First-principles data

r2SCAN predicts that YSc2As3 (Immm) has a states at the Fermi level per eV per atom of its element (Y 4d) of 0.11, a states at the Fermi level per eV per atom of its element (Sc 3d) of 0.12, a states at the Fermi level per eV per atom of its element (As 4s) of 0.00 and a states at the Fermi level per eV per atom of its element (As 4p) of 0.075. r2SCAN gives BaAlSi (P-6m2) a states at the Fermi level per eV per atom of its element (Ba 5d) of 0.77, a states at the Fermi level per eV per atom of its element (Al 3p) of 0.32 and a states at the Fermi level per eV per atom of its element (Si 3p) of 0.17. r2SCAN gives TiRhPtZn (I-4m2) a states at the Fermi level per eV per atom of its element (Ti 3d) of 0.60, a states at the Fermi level per eV per atom of its element (Rh 4d) of 0.22, a states at the Fermi level per eV per atom of its element (Pt 5d) of 0.12 and a states at the Fermi level per eV per atom of its element (Zn 3d) of 0.008. r2SCAN gives Sr2YPdO6 (P21/c) a states at the Fermi level per eV per atom of its element (Sr 4d) of 0.079, a states at the Fermi level per eV per atom of its element (Y 4d) of 0.025, a states at the Fermi level per eV per atom of its element (Pd 4d) of 1.49 and a states at the Fermi level per eV per atom of its element (O 2p) of 0.58. r2SCAN predicts that ScCo4Sn2Ge4 (I-42m) has a states at the Fermi level per eV per atom of its element (Sc 3d) of 0.60, a states at the Fermi level per eV per atom of its element (Co 3d) of 0.69, a states at the Fermi level per eV per atom of its element (Sn 5s) of 0.016, a states at the Fermi level per eV per atom of its element (Sn 5p) of 0.20, a states at the Fermi level per eV per atom of its element (Ge 4s) of 0.042 and a states at the Fermi level per eV per atom of its element (Ge 4p) of 0.18. r2SCAN gives Ti6Co5 (Cmmm) a states at the Fermi level per eV per atom of its element (Ti 3d) of 0.84 and a states at the Fermi level per eV per atom of its element (Co 3d) of 0.29. r2SCAN predicts that Ca2Ni3RuSi4 (P-4m2) has a states at the Fermi level per eV per atom of its element (Ca 3d) of 0.35, a states at the Fermi level per eV per atom of its element (Ni 3d) of 0.38, a states at the Fermi level per eV per atom of its element (Ru 4d) of 0.50 and a states at the Fermi level per eV per atom of its element (Si 3p) of 0.34. r2SCAN predicts that Ba24Sr5 (Cm) has a states at the Fermi level per eV per atom of its element (Ba 5d) of 0.75 and a states at the Fermi level per eV per atom of its element (Sr 4d) of 0.36. r2SCAN predicts that Ni3Zn7 (C2/m) has a states at the Fermi level per eV per atom of its element (Ni 3d) of 0.55 and a states at the Fermi level per eV per atom of its element (Zn 3d) of 0.009. r²SCAN+U+rVV10 gives LiTl3Mn2Br9 (P-3m1) a states at the Fermi level per eV per atom of its element (Tl 6s) of 0.00, a states at the Fermi level per eV per atom of its element (Tl 6p) of 0.001, a states at the Fermi level per eV per atom of its element (Mn 3d) of 0.22 and a states at the Fermi level per eV per atom of its element (Br 4p) of 0.14. r2SCAN gives La4CoPt3 (Pmm2) a states at the Fermi level per eV per atom of its element (La 5d) of 0.76, a states at the Fermi level per eV per atom of its element (La 4f) of 0.079, a states at the Fermi level per eV per atom of its element (Pt 5d) of 0.11 and a states at the Fermi level per eV per atom of its element (Co 3d) of 0.47. r2SCAN predicts that La6NiAl2 (P-62m) has a states at the Fermi level per eV per atom of its element (La 5d) of 0.87, a states at the Fermi level per eV per atom of its element (La 4f) of 0.11, a states at the Fermi level per eV per atom of its element (Ni 3d) of 0.13 and a states at the Fermi level per eV per atom of its element (Al 3p) of 0.53. r2SCAN gives Pd8Ga2S (C2/m) a states at the Fermi level per eV per atom of its element (Pd 4d) of 0.30, a states at the Fermi level per eV per atom of its element (Ga 4s) of 0.051, a states at the Fermi level per eV per atom of its element (Ga 4p) of 0.34 and a states at the Fermi level per eV per atom of its element (S 3p) of 0.50. r2SCAN predicts that Ca3Pd4P4 (Pmmm) has a states at the Fermi level per eV per atom of its element (Ca 3d) of 0.16, a states at the Fermi level per eV per atom of its element (Pd 4d) of 0.26 and a states at the Fermi level per eV per atom of its element (P 3p) of 0.32. r2SCAN gives CsCl-type LuPd a states at the Fermi level per eV per atom of its element (Lu 5d) of 0.59, a states at the Fermi level per eV per atom of its element (Lu 4f) of 0.001 and a states at the Fermi level per eV per atom of its element (Pd 4d) of 0.17. r2SCAN predicts that Ti3Ni4Zn (R-3m) has a states at the Fermi level per eV per atom of its element (Ti 3d) of 1.09, a states at the Fermi level per eV per atom of its element (Ni 3d) of 0.54 and a states at the Fermi level per eV per atom of its element (Zn 3d) of 0.011. r2SCAN predicts that Sc3Zr2N4 (C2/m) has a states at the Fermi level per eV per atom of its element (Sc 3d) of 0.30, a states at the Fermi level per eV per atom of its element (Zr 4d) of 0.66 and a states at the Fermi level per eV per atom of its element (N 2p) of 0.057. r2SCAN predicts that Ru2As3 (C2/m) has a states at the Fermi level per eV per atom of its element (Ru 4d) of 0.52, a states at the Fermi level per eV per atom of its element (As 4s) of 0.015 and a states at the Fermi level per eV per atom of its element (As 4p) of 0.16. r2SCAN gives La6Ge2Bi (Immm) a states at the Fermi level per eV per atom of its element (La 5d) of 0.84, a states at the Fermi level per eV per atom of its element (La 4f) of 0.080, a states at the Fermi level per eV per atom of its element (Ge 4s) of 0.016, a states at the Fermi level per eV per atom of its element (Ge 4p) of 0.15, a states at the Fermi level per eV per atom of its element (Bi 6s) of 0.007 and a states at the Fermi level per eV per atom of its element (Bi 6p) of 0.090. r2SCAN gives Sc3PdC4 (Immm) a states at the Fermi level per eV per atom of its element (Sc 3d) of 0.35, a states at the Fermi level per eV per atom of its element (Pd 4d) of 0.26 and a states at the Fermi level per eV per atom of its element (C 2p) of 0.15. r2SCAN gives YNiIrGe2 (P4/nmm) a states at the Fermi level per eV per atom of its element (Y 4d) of 0.49, a states at the Fermi level per eV per atom of its element (Ni 3d) of 0.36, a states at the Fermi level per eV per atom of its element (Ir 5d) of 0.28, a states at the Fermi level per eV per atom of its element (Ge 4s) of 0.036 and a states at the Fermi level per eV per atom of its element (Ge 4p) of 0.20. r2SCAN predicts that LuPt2Si2 (P4/nmm) has a states at the Fermi level per eV per atom of its element (Lu 5d) of 0.58, a states at the Fermi level per eV per atom of its element (Lu 4f) of 0.002, a states at the Fermi level per eV per atom of its element (Pt 5d) of 0.39 and a states at the Fermi level per eV per atom of its element (Si 3p) of 0.31. r2SCAN gives Pd14GaGe (Amm2) a states at the Fermi level per eV per atom of its element (Pd 4d) of 1.06, a states at the Fermi level per eV per atom of its element (Ga 4s) of 0.15, a states at the Fermi level per eV per atom of its element (Ga 4p) of 0.16, a states at the Fermi level per eV per atom of its element (Ge 4s) of 0.12 and a states at the Fermi level per eV per atom of its element (Ge 4p) of 0.22. r2SCAN predicts that Ti2VGa2 (P4/mbm) has a states at the Fermi level per eV per atom of its element (Ti 3d) of 0.63, a states at the Fermi level per eV per atom of its element (V 3d) of 0.57, a states at the Fermi level per eV per atom of its element (Ga 4s) of 0.004 and a states at the Fermi level per eV per atom of its element (Ga 4p) of 0.11.